* F on O's site in amorphous InGaZnO4 of low density (5.53 g/cm³), at an O site originally bonded to Zn at 1.98 Å, In at 2.15 Å, In at 2.40 Å, In at 2.40 Å, Fermi level at the conduction band minimum, against ½F2 and ½O2: r2SCAN (remark: a learned potential made the glass; not checked against measurements; one site in one model) E^f (q = +1) -1.69 eV
* F interstitial in 10:1:1 (In:Ga:Zn) amorphous In-Ga-Zn oxide, at a site where it rests at charge -1 as a fluoride ion, with F bonded to In at 2.19 Å, In at 2.28 Å, In at 2.32 Å, Fermi level at the conduction band minimum, against ½F2: r2SCAN (remark: a learned potential made the glass; not checked against measurements; one site in one model) E^f (q = -1) -2.39 eV